Calculated properties

Task: estimate the r2SCAN's bands fitted to HSE06's (with spin-orbit coupling) result for Cu2CdSiSeS3 (space group #8).
Answer: E_CBM − E_VBM of the bands used (HSE06+SOC) 2.08 eV

Q: What does r2SCAN's bands fitted to HSE06's (with spin-orbit coupling) give for beta-LiGaO2?
A: The E_CBM − E_VBM of the bands used (HSE06+SOC) is 5.12 eV.

Task: estimate the r2SCAN's bands fitted to HSE06's (with spin-orbit coupling) result for Ge8Se7S (space group #2).
Answer: E_CBM − E_VBM of the bands used (HSE06+SOC) 1.39 eV

Task: estimate the r2SCAN's bands fitted to HSE06's (with spin-orbit coupling) result for MgHfN2 (space group I41/amd).
Answer: E_CBM − E_VBM of the bands used (HSE06+SOC) 1.72 eV

Task: estimate the r2SCAN's bands fitted to HSE06's (with spin-orbit coupling) result for As2S5 (space group #43).
Answer: E_CBM − E_VBM of the bands used (HSE06+SOC) 2.97 eV

Task: estimate the r2SCAN's bands fitted to HSE06's (with spin-orbit coupling) result for CaMg5O6 (space group #12) (temperature: 900, bands: hse06, carriers: electrons, doping: 19).
Answer: E_CBM − E_VBM of the bands used (HSE06+SOC) 6.15 eV

Task: estimate the r2SCAN's bands fitted to HSE06's (with spin-orbit coupling) result for rutile GeO2 (space group P42/mnm).
Answer: E_CBM − E_VBM of the bands used (HSE06+SOC) 3.82 eV

Task: estimate the r2SCAN's bands fitted to HSE06's (with spin-orbit coupling) result for Cd5OS4 (space group #82) (temperature: 600, bands: hse06, carriers: electrons, doping: 19).
Answer: E_CBM − E_VBM of the bands used (HSE06+SOC) 1.73 eV

Task: estimate the r2SCAN's bands fitted to HSE06's (with spin-orbit coupling) result for Ag2TeS3 (space group #9).
Answer: E_CBM − E_VBM of the bands used (HSE06+SOC) 1.93 eV

Q: What does r2SCAN's bands fitted to HSE06's (with spin-orbit coupling) give for GaNbI8 (space group #12) (temperature: 600, bands: hse06, carriers: holes, doping: 19)?
A: The E_CBM − E_VBM of the bands used (HSE06+SOC) is 1.48 eV.

Task: estimate the r2SCAN's bands fitted to HSE06's (with spin-orbit coupling) result for MgZnO2 (space group #156).
Answer: E_CBM − E_VBM of the bands used (HSE06+SOC) 3.51 eV

Q: What does r2SCAN's bands fitted to HSE06's (with spin-orbit coupling) give for AgCuZnSiSe4 (space group #82)?
A: The E_CBM − E_VBM of the bands used (HSE06+SOC) is 1.36 eV.

Q: What does r2SCAN's bands fitted to HSE06's (with spin-orbit coupling) give for CdAlSbS (space group #160)?
A: The E_CBM − E_VBM of the bands used (HSE06+SOC) is 0.83 eV.

Task: estimate the r2SCAN's bands fitted to HSE06's (with spin-orbit coupling) result for AgMgGaTe3 (space group #8).
Answer: E_CBM − E_VBM of the bands used (HSE06+SOC) 0.97 eV

Task: estimate the r2SCAN's bands fitted to HSE06's (with spin-orbit coupling) result for CuGaSnSe4 (space group I-4).
Answer: E_CBM − E_VBM of the bands used (HSE06+SOC) 1.48 eV

Q: What does r2SCAN's bands fitted to HSE06's (with spin-orbit coupling) give for Na2GeSe3 (space group #14)?
A: The E_CBM − E_VBM of the bands used (HSE06+SOC) is 2.61 eV.

Task: estimate the r2SCAN's bands fitted to HSE06's (with spin-orbit coupling) result for SrPdTeO6 (space group #163) (temperature: 600, bands: hse06, carriers: electrons, doping: 19).
Answer: E_CBM − E_VBM of the bands used (HSE06+SOC) 3.54 eV

Q: What does r2SCAN's bands fitted to HSE06's (with spin-orbit coupling) give for La3CuO6 (space group #10)?
A: The E_CBM − E_VBM of the bands used (HSE06+SOC) is 2.28 eV.

Task: estimate the r2SCAN's bands fitted to HSE06's (with spin-orbit coupling) result for In2Te2S (space group #9).
Answer: E_CBM − E_VBM of the bands used (HSE06+SOC) 1.79 eV

Task: estimate the r2SCAN's bands fitted to HSE06's (with spin-orbit coupling) result for CsIn5S8 (space group C2/m).
Answer: E_CBM − E_VBM of the bands used (HSE06+SOC) 2.37 eV

Task: estimate the r2SCAN's bands fitted to HSE06's (with spin-orbit coupling) result for GeSiO3 (space group #148).
Answer: E_CBM − E_VBM of the bands used (HSE06+SOC) 2.27 eV

Q: What does r2SCAN's bands fitted to HSE06's (with spin-orbit coupling) give for K8As2Te (space group R-3m) (temperature: 600, bands: hse06, carriers: electrons, doping: 19)?
A: The E_CBM − E_VBM of the bands used (HSE06+SOC) is 0.95 eV.

Task: estimate the r2SCAN's bands fitted to HSE06's (with spin-orbit coupling) result for MgGeP2 (space group #122).
Answer: E_CBM − E_VBM of the bands used (HSE06+SOC) 1.99 eV

Q: What does r2SCAN's bands fitted to HSE06's (with spin-orbit coupling) give for Cu2HgSiS4 (space group Pmn21)?
A: The E_CBM − E_VBM of the bands used (HSE06+SOC) is 1.64 eV.

Task: estimate the r2SCAN's bands fitted to HSE06's (with spin-orbit coupling) result for Mg2SeS (space group #115).
Answer: E_CBM − E_VBM of the bands used (HSE06+SOC) 3.75 eV

Q: What does r2SCAN's bands fitted to HSE06's (with spin-orbit coupling) give for K4ZnF6 (space group #167)?
A: The E_CBM − E_VBM of the bands used (HSE06+SOC) is 7.29 eV.

Q: What does r2SCAN's bands fitted to HSE06's (with spin-orbit coupling) give for TlGaTe2 (space group I4/mcm)?
A: The E_CBM − E_VBM of the bands used (HSE06+SOC) is 0.81 eV.

Q: What does r2SCAN's bands fitted to HSE06's (with spin-orbit coupling) give for α-Mg2V2O7?
A: The E_CBM − E_VBM of the bands used (HSE06+SOC) is 4.90 eV.

Q: What does r2SCAN's bands fitted to HSE06's (with spin-orbit coupling) give for Sc2SeS2 (space group #71)?
A: The E_CBM − E_VBM of the bands used (HSE06+SOC) is 1.86 eV.

Task: estimate the r2SCAN's bands fitted to HSE06's (with spin-orbit coupling) result for BeSiSb2 (space group I-42d).
Answer: E_CBM − E_VBM of the bands used (HSE06+SOC) 0.73 eV

Q: What does r2SCAN's bands fitted to HSE06's (with spin-orbit coupling) give for PbSb2Te4 (space group #166)?
A: The E_CBM − E_VBM of the bands used (HSE06+SOC) is 0.15 eV.

Q: What does r2SCAN's bands fitted to HSE06's (with spin-orbit coupling) give for GaAlN2 (space group #156)?
A: The E_CBM − E_VBM of the bands used (HSE06+SOC) is 4.23 eV.